HSE run on AlCd2AgSe4 (I-42m), (100) slab, 12.0 Å thick layer finished: mean NN distance = 2.460 Å, vertical distance between the film's topmost and bottommost nuclei = 12.42 Å, minimum interatomic distance = 2.330 Å
rVV10 run on Zr2TiS3Se3 (Cm), sheet, 1 layer finished: ionisation energy = 5.80 eV
r²SCAN+D3(BJ)-ATM run on Bi3Sc2SbTe9 (P1), Sb(Bi)× defect (site 3 of 3), 30-atom supercell, elemental reference states finished: energy of formation = 0.30 eV
vdW-DF3-opt2 run on ZrTe5 (Cmcm), P substituting for Te (next to 4 Te and 2 Zr), 1 in 30 finished: calculated HOMO-LUMO gap = 0.000 eV
HSE06+BSE run on CdBr2 (R-3m), sheet, 2 layers finished: E_b^exc of the direct-exciton ground state = 0.822 eV, energy of the first bright exciton = 3.807 eV
HISS run on C3NH5Br (P-1), 2D form, 2-layer slab finished: E_vac − E_CBM = 2.54 eV
PET-OMAD-S (machine-learned potential) run on InIr2Zr (I4/mmm), Sn(In) defect, 1 of 8 replaced finished: substitution energy E_sub = -0.20 eV
GGA-PBEsol run on InAl3La4Se8 (Cm) finished: atomic volume = 24.3 A^3/atom